First-principles data

Bi<sub>5</sub>SbS<sub>4</sub>Te<sub>5</sub> (space group Cm), freestanding sheet, 1 layer
functional: LDA
CBM depth below vacuum: 4.92 eV

ordered Hg<sub>0.5</sub>Zn<sub>0.5</sub>S (space group Pna2<sub>1</sub>), substitutional Cl on the S site (site 1 of 2), 1 in 16
functional: HSE06
theoretical widest DOS gap near the Fermi level E<sub>F</sub>: 1.626 eV
theoretical highest occupied to lowest unoccupied eigenvalue gap: 0.000 eV

LiCa2Y3S6 (space group C2/m)
functional: r2SCAN
avg. distance from Ca to its 6 NNs: 2.803 angstrom
avg. distance from Li to its 6 NNs: 2.767 angstrom

SrMg2Pt (space group Cmcm)
functional: PET-MAD-S 1.6 (machine-learned potential)
remark: without LO-TO splitting
top zone-centre optical mode: 268 cm⁻¹

In<sub>3</sub>Te<sub>4</sub> (space group R-3m), substitutional Ti on the In site (site 2 of 2), 1 in 12
functional: HSE06+D3(BJ)
substitution energy: -0.48 eV

A15 V<sub>3</sub>Si, substitutional Mo on the Si site, 1 in 8
functional: rev-vdW-DF2
electronic DOS in a window of about ±0.4 eV centered on the Fermi energy: 1.139 states/eV per atom

NbPd<sub>2</sub>Al (space group P4/mmm), substitutional Si on the Al site, 1 in 8
functional: HSE06
remark: doubtful: the average over energy may be far from the value at the Fermi level itself, and can even change the other way
electronic DOS in a window of about ±0.4 eV centered on the Fermi energy: 0.497 states/eV per atom

SrCa<sub>2</sub>Au<sub>3</sub> (101) surface (space group P4/mmm), 13.8 Å film
functional: PBEsol
work function φ: 3.17 eV

CaTiO<sub>3</sub> (space group Imma)
functional: DD-r²SCANH
theoretical widest DOS gap near the Fermi level E<sub>F</sub>: 4.152 eV
theoretical highest occupied to lowest unoccupied eigenvalue gap: 4.152 eV
measured: CaTiO3 (Pnma): band gap 3.49 eV

melilite-type Ba<sub>2</sub>FeGe<sub>2</sub>O<sub>7</sub>, substitutional Ga on the Ge site, 1 in 8
functional: PBEsol
total spin moment m<sub>s</sub> of the cell: 17 μB
maximum local spin moment: 3.413 μB

Ti<sub>2</sub>C (space group I4<sub>1</sub>/amd), substitutional vanadium on the Ti site, 1 in 16
functional: vdW-DF-cx
electronic DOS in a window of about ±0.4 eV centered on the Fermi energy: 0.574 states/eV per atom

Ge<sub>2</sub>Sb<sub>2</sub>Se<sub>5</sub> (space group P-3m1), freestanding sheet, 2 layers
functional: LDA
IP: 5.24 eV

BaAg, thin (010)-oriented layer, about 10 Å thick, with Au for the outermost Ag
functional: BEEF-vdW
electronic DOS in a window of about ±0.2 eV centered on the Fermi energy: 0.694 states/eV per atom

SrAg<sub>2</sub>Zn (space group R-3m), neutral Zn monovacancy, 32-atom cell
functional: HISS
electronic DOS in a window of about ±0.4 eV centered on the Fermi energy: 0.373 states/eV per atom

Fe2P-type Pt<sub>2</sub>Ge
functional: PBEsol
cell length a: 6.769 angstrom
lattice parameter c: 3.451 angstrom
measured: a = 6.68, c = 3.53 Å (Fe2P type)

Nb<sub>2</sub>Sn<sub>2</sub>Te<sub>3</sub>S<sub>3</sub>Se<sub>2</sub> (space group Cm)
functional: MVS
electronic DOS in a window of about ±0.4 eV centered on the Fermi energy: 0.384 states/eV per atom

La3Pd5Si (space group C2/m), Co substituting for Pd (12-fold site), 1 in 20
functional: HSE06
electronic DOS in a window of about ±0.4 eV centered on the Fermi energy: 0.398 states/eV per atom
spin polarization ratio near the Fermi energy: -1.20 %
total spin moment m<sub>s</sub> of the cell: 1.813 μB
maximum local spin moment: 1.902 μB

Mg<sub>2</sub>C<sub>3</sub> (space group Pnnm)
functional: LDA
G<sub>VRH</sub>: 44.85 GPa
Young's modulus (Voigt–Reuss–Hill average): 116.5 GPa
Voigt-Reuss-Hill Poisson ratio ν<sub>VRH</sub>: 0.299
polycrystalline longitudinal sound velocity: 8.296 km/s
shear sound speed (polycrystalline): 4.445 km/s
Θ<sub>D</sub> (elastic): 638.8 K

Pd<sub>9</sub>Au<sub>2</sub>Zn (space group P4/mmm), neutral Pd antisite on the Au site, 24-atom cell
functional: r2SCAN
electronic DOS in a window of about ±0.4 eV centered on the Fermi energy: 1.116 states/eV per atom

ordered Mg<sub>0.5</sub>Hg<sub>0.5</sub>S (010) surface (space group Cm), 7.6 Å film
functional: HISS
IP: 6.88 eV

MoO2, (110) film, about 10 Å thick, with Se for the outermost O
functional: optB88-vdW
work function φ: 4.98 eV

2H-NbSe<sub>2</sub>, substitutional Pd on the Nb site, 1 in 8
functional: r²SCAN+D3(BJ)
remark: doubtful: the cells may differ in a second way, such as a distortion that only some of them made, so their differences needn't come from the stated change
electronic DOS in a window of about ±0.4 eV centered on the Fermi energy: 0.458 states/eV per atom

Ag2Cu3NiSn2 (space group Pmm2), neutral Ni-on-Cu antisite (next to 4 Ag, 4 Cu and 4 Sn), 32-atom cell, from the pure elements
functional: PET-OMat-S (machine-learned potential)
energy of formation: -0.12 eV

Y<sub>2</sub>CuGa (110) surface (space group P4/mmm), 4.9 Å film
functional: mBEEF
electronic DOS in a window of about ±0.2 eV centered on the Fermi energy: 1.189 states/eV per atom